DFT results

## trigonal In4Ag2Au3 in P3m1
GGA-PBEsol results
density of states within about 0.4 eV of the Fermi energy: 0.352 states/eV per atom

## orthorhombic FeLi2Br4 in Cmmm, neutral vacancy on the bromine sublattice (VBr) (4-fold site), 28-atom supercell
r²SCAN results
remark: doubtful: the run may have ended in a false, metastable or unconverged electronic or spin state
computed widest band gap in the vicinity of the Fermi level: 0.985 eV
computed gap between the highest occupied and lowest unoccupied levels: 0.000 eV

## tetragonal NiCo3Si8 in P4/mmm, iron on the cobalt site (FeCo) (site 1 of 2), 1/12 substitution
LDA results
density of states within about 0.4 eV of the Fermi energy: 0.317 states/eV per atom

## hexagonal Ga6Pt4Ca in P-6m2, nickel on the platinum site (NiPt) (10-fold site), 1/12 substitution
HSE results
substitution energy E_sub: 1.2 eV

## hexagonal CuAuY2Si2 in P-6m2
r²SCAN results
a: 4.176 angstrom
unit-cell edge length c: 7.858 angstrom

## tetragonal AlCu2LaMg in I-4m2
GGA-PBEsol results
bulk modulus K: 75 GPa

## monoclinic AlCo2FeC in P2/m, molybdenum on the iron site (MoFe), 1/6 substitution
MACE-MPA-0 (machine-learned potential) results
substitution energy E_sub: 0.9 eV

## CoPt2Cu, (110) film, about 8 Å thick, with Rh for the outermost Co
GGA-PBEsol results
electron work function: 5.3 eV

## trigonal Mn2MgO8 in P-3m1, isolated sheet, 2-layer-thick film
rVV10 results
remark: doubtful
effective mass of electrons: 3.77 m_0

## trigonal FeCsS2O8 in P-3
LDA+U results
remark: not the ground state
maximum spin magnetic moment on a single atom: 4.382 Bohr magnetons

## tetragonal NbSc2Si2 in P4/mbm, tungsten on the niobium site (WNb), 1/6 substitution
HSE results
remark: doubtful: it includes the strain energy of another functional's geometry
substitution energy E_sub: 0.6 eV

## tetragonal Rh6HfSb in P4/mmm, neutral carbon interstitial defect (C_{i}), 32-atom supercell
r²SCAN results
density of states within about 0.4 eV of the Fermi energy: 0.635 states/eV per atom

## monoclinic Pd11SiIn4 in Cm, dopants on nearby sites
HSE results
remark: doubtful: it includes the strain energy of another functional's geometry
pairwise interaction energy ΔE_int (positive = repulsive): -0.884 eV

## monoclinic ZnCd2MgO4 in Cm, lanthanum on the magnesium site (LaMg) (site 1 of 2), 1/4 substitution
r2SCAN+SOC results
remark: doubtful: it includes the strain energy of another functional's geometry
substitution energy E_sub: -1.6 eV

## orthorhombic Ag2CaSr in Pmma, neutral native strontium interstitial (Sr_{i}), 32-atom host supercell, chemical potentials taken from the elemental phases
SG4 results
remark: doubtful: it includes the strain energy of another functional's geometry
E_form: 2.1 eV

## tetragonal NiFr2F4 in I4/mmm
GGA-PBEsol results
remark: doubtful
effective mass of electrons: 6.33 m_0

## Mn2FeTaO6 in R3, Ag substituting for Mn (site 1 of 2), 1 in 8
r²SCAN results
a: 5.229 angstrom
unit-cell edge length c: 14.04 angstrom
doped-site bond distance d_avg, averaged over the 6 nearest neighbours: 2.419 angstrom
per-atom volume change ΔV/V0: 0.471 %

## Mg2TiAu3 in P4/mmm
HSE results
density of states within about 0.2 eV of the Fermi energy: 0.356 states/eV per atom
near-EF spin polarization: 3.77 %
maximum spin magnetic moment on a single atom: 1.016 Bohr magnetons

## (110) cubic FeRuTiGe surface in F-43m, 4.2 Å slab
r²SCAN results
remark: doubtful
surface energy σ: 2.0 J m⁻²

## tetragonal AlZr2Sc in P4/mmm
r²SCAN results
a: 4.377 angstrom
unit-cell edge length c: 4.380 angstrom

## orthorhombic AlIn4P2Sb3 in Imm2
PET-OMat-S (machine-learned potential) results
θD^el: 231.5 K

## (100) tetragonal UAs2 surface in P4/nmm, 9.8 Å slab
GGA-PBEsol results
electron work function: 3.8 eV

## (001) monoclinic FePSe surface in P21/c, 5.3 Å slab
r²SCAN results
nearest-neighbor distance averaged over all atoms: 2.186 angstrom
distance between the top and bottom atomic planes of the slab: 3.642 angstrom
shortest interatomic contact: 2.108 angstrom

## YScTl2Te4 in P2/m, neutral Te vacancy (next to 1 Sc, 3 Tl and 2 Y), 32-atom cell
HSE results
computed widest band gap in the vicinity of the Fermi level: 0.807 eV
computed gap between the highest occupied and lowest unoccupied levels: 0.667 eV